Simulation summary

When cubic TiMnF6 (No. 225) (-1% [111] uniaxial strain) is calculated with LAK, the magnetization M is 0.62 μ_B/atom.
We ran r²SCAN on orthorhombic Cu2Rb3CsO4 (No. 38) and found that its magnetization M is 0.20 μ_B/atom.
We ran WC on ScHfNO2 (I212121) (remark: doubtful: it includes the strain energy of another functional's geometry) and found that its E_form is -2.98 eV/atom.
When tetragonal LaGe2NbO8 (No. 82) is calculated with HSE06 (remark: doubtful), the me* is 1.73 m₀.
When trigonal Ni2LaAs2 (No. 164) is calculated with PBEsol, the ρλ along the c-axis is 14.49 10⁻¹⁶ Ω m².
When rhombohedral PbLu2F2 (No. 166) is calculated with HSE06+D3(BJ), the electronic density of states near the Fermi level (within about 0.2 eV) is 0.441 states/eV per atom.
We ran r²SCAN on fergusonite NbLuO4 (+2.4% [100] uniaxial strain) and found that its calculated minimum direct energy gap is 4.230 eV.
When trigonal Y2O2Se (No. 164) (+3.6% biaxial strain parallel to (0001)) is calculated with PBEsol, the volume per atom is 17.6 A^3/atom.